With DFT-HSE06, we obtain for Hf2SnSiO8 in Cmm2 a unit-cell edge length a of 6.540 angstrom, a lattice constant b of 6.579 angstrom, a c-axis lattice parameter of 6.157 angstrom, a crystallographic density Dx of 7.920 g/cc and an average nearest-neighbour interatomic distance of 1.909 angstrom.
Calculations on TiSiC2 in P-4m2 (+2% uniaxial strain along [001]) with DFT-r2SCAN yield a unit-cell edge length a of 3.162 angstrom, a c-axis lattice parameter of 9.444 angstrom, a crystallographic density Dx of 3.516 g/cc, an average nearest-neighbour interatomic distance of 1.951 angstrom, a smallest first-neighbour distance of carbon of 1.906 angstrom and a d_max from C to its first coordination shell of 2.047 angstrom.